Simulation summary

Task: estimate the r2SCAN result for a (1 0 0) slab of NiPtAl₂Si₂ (space group P4̄m2, tetragonal) (no spin).
Answer: work function 4.70 eV

Q: What does Boltzmann equation in PET-MAD, on a structure that the potential relaxed and DFT didn't give for InGaO₃ (space group P6₃/mmc, hexagonal) (temperature: 300)?
A: The share of the lattice thermal conductivity that is tunnelling between modes at 300 K by the Boltzmann equation in a learned potential is 1.00 %, the share of the heat-carrying phonons' scattering that is by four-phonon collisions at 300 K by the Boltzmann equation in a learned potential is 4.0 %, the free path beyond which half of the heat is carried at 300 K by the Boltzmann equation in a learned potential is 89.9 nm, the lattice thermal conductivity along a at 300 K by the Boltzmann equation in a learned potential is 24.80 W/(m K), the lattice thermal conductivity along b at 300 K by the Boltzmann equation in a learned potential is 24.80 W/(m K) and the lattice thermal conductivity along c at 300 K by the Boltzmann equation in a learned potential is 18.49 W/(m K).

Task: estimate the Boltzmann equation in the hybrid HSE06 result for LiYF4 (space group I41/amd) (temperature: 300).
Answer: mean lattice thermal conductivity in HSE06 at 300 K 4.6 W/(m K), lattice thermal conductivity in its worst direction at 300 K by the Boltzmann equation in HSE06 4.00 W/(m K), ratio of the best direction's lattice thermal conductivity to the worst's at 300 K by the Boltzmann equation in HSE06 1.22, mean width of the phonons, as a share of their frequency, at 300 K by the Boltzmann equation in HSE06 3.70 % and share of the lattice thermal conductivity that is tunnelling between modes at 300 K by the Boltzmann equation in HSE06 12.00 %
Measurements on LiYF4 (scheelite, I41/a) find a thermal conductivity of 6.3 W/(m K).

Q: What does r2SCAN give for cinnabar HgTe (space group P3121)?
A: The density is 8.32 g/cm³ and the cohesive energy is 1.53 eV/atom.
When HgTe (F-43m) is measured, the cohesive energy is 295 kJ/mol (heats of formation). When HgTe (phase not stated) is measured, the density is 8.1 g/cm³ (4 K).

Task: estimate the r²SCAN+rVV10 result for Bi₂SeS₂ (space group Pnma, orthorhombic).
Answer: volume 26.6 Å³ per atom

Task: estimate the r²SCAN+rVV10 result for zinc selenide (ZnSe) (space group Amm2, orthorhombic).
Answer: bulk modulus 55 GPa
As measured, ZnSe (cubic ZnS type, F-43m) has a bulk modulus of 60 GPa (mean cation polyhedral modulus, equals crystal's by symmetry).

Task: estimate the r²SCAN+rVV10 result for LiBeP (space group F4̄3m, cubic).
Answer: magnetic moment 0.00 μB per atom

Task: estimate the r2SCAN result for CaMnPH (space group P4/nmm, tetragonal).
Answer: density 3.34 g/cm³, energy above competing phases -43 meV/atom and cohesive energy 3.67 eV/atom

Task: estimate the r2SCAN result for Ti6Si2P (space group P-62m).
Answer: magnetic moment 0.00 μB per atom

Task: estimate the r²SCAN+D4 result for a (0001) slab of Pt₃AsTe (space group R3̄m, rhombohedral).
Answer: surface energy 0.27 J/m²

Task: estimate the r²SCAN+D4 result for germanium monosulfide (GeS) (space group C2/m, monoclinic).
Answer: density 3.64 g/cm³ and energy above competing phases 32 meV/atom
When GeS (amorphous) is measured, the density is 3.31 g/cm³ (red-brown form, specific gravity).

Q: What does strained cells' levels (r²SCAN, without spin-orbit coupling) give for CsRh₅S₈ (space group C2/m, monoclinic) (temperature: 600, bands: hse06, carriers: holes, doping: 19)?
A: The holes' deformation potential is 1.0 eV.

Task: estimate the r2SCAN result for Nd7Mn9O28 (space group Pm).
Answer: bulk modulus 186 GPa

Q: What does r²SCAN+rVV10 give for the (001) surface of SnF4 (space group I4/mmm)?
A: The ionization energy is 11.32 eV.

Task: estimate the strained cells' stresses (r²SCAN+rVV10) result for Te8S (space group C2) (temperature: 300, bands: hse06, carriers: electrons, doping: 19).
Answer: longitudinal modulus, as AMSET was given it 43 GPa

Task: estimate the r²SCAN+U result for Ba₂CaMoO₆ (space group I4/m, tetragonal).
Answer: magnetic moment 0.00 μB per atom

Task: estimate the r2SCAN result for a (2 0 1) slab of Ta₆InSb (space group Pm3̄, cubic).
Answer: surface energy 2.16 J/m²

Task: estimate the r2SCAN result for ordered Sn₀.₅Ge₀.₅Br₄ (space group F4̄3m, cubic).
Answer: electronic permittivity by r2SCAN 3.15

Task: estimate the r²SCAN+rVV10 result for mercury polonide (HgPo) (space group Pnnm, orthorhombic).
Answer: formation energy -0.03 eV per atom

Task: estimate the r2SCAN result for ZrSi2 (space group P42/nmc).
Answer: formation energy -0.66 eV per atom
Measurements on ZrSi2 (orthorhombic, Cmcm) find a formation enthalpy of -159.4 kJ/mol (298 K).

Q: What does r²SCAN+rVV10 give for Rb12Th6Se19 (space group P1) (no spin)?
A: The formation energy is -1.76 eV per atom.

Q: What does r²SCAN+rVV10 give for AgCuHgZnBr₆ (space group P222₁, orthorhombic)?
A: The calculated band gap is 0.78 eV.

Task: estimate the r2SCAN result for calcium magnesium nitride (CaMg₂N₂) (space group P3̄m1, trigonal).
Answer: formation energy -0.98 eV per atom

Task: estimate the HSE06 result for CsBa2GaTe4 (space group Pnma).
Answer: calculated band gap 2.56 eV